DFT results

| Formula | Space group | Case | Method | Remark | Result |
|---|---|---|---|---|---|
| diamond cubic Si | Fd-3m, No. 227 | complex formed by a N interstitial defect and a Sb substitutional, charge +1, spin 1/2, about Cs symmetry, nucleus: Si with 4 Si at 2.33 to 2.36 Å, 3.72 Å from the atom with the most spin, mean of 2 alike | DD-PBE0 on HSE06 geometries | sensitive to the k-mesh | Voronoi spin population of the atom 0.031 electrons |
| 4H-SiC | P63mc, No. 186 | complex formed by P replacing Si and F replacing C, 4H polytype, charge +1, spin 1/2, on the hexagonal site of Si and the quasi-cubic site of C, about C1 symmetry, nucleus: Si with 4 C at 1.88 to 1.91 Å, 3.09 Å from the atom with the most spin | hybrid DFT (HSE06) | - | Voronoi spin population of the atom 0.012 electrons; site-projected net spin of s character (PAW sphere) 0.002 electrons; p contribution to the site's PAW-sphere spin magnetisation 0.006 electrons |
| monoclinic HfO2 | P21/c, No. 14 | Ni replacing Hf, charge +2, spin 1, about C1 symmetry, nucleus: Hf with 7 O at 2.01 to 2.28 Å, 4.04 Å from the atom with the most spin | DD-PBE0 on HSE06 geometries | a lower, rearranged state exists | Voronoi spin population of the atom -0.013 electrons |
| β-Si3N4 | P63/m | Si on N's site next to interstitial O, charge 0, spin 1/2, on the N site with 3 Si at a mean 1.74 Å, about C1 symmetry, nucleus: Si with 4 N at 1.72 to 1.82 Å, 3.0 Å from the atom with the most spin | DD-PBE0 on HSE06 geometries | this charge is never the stable one | Voronoi spin population of the atom 0.008 electrons |
| α-quartz SiO2 | P3221, No. 154 | C interstitial defect, charge +1, spin 1/2, about C1 symmetry, nucleus: Si with 3 O at 1.58 to 1.59 Å and 1 C at 2.00 Å, 2.64 Å from the atom with the most spin | DD-PBE0 on HSE06 geometries | a lower, rearranged state exists | Voronoi spin population of the atom 0.097 electrons |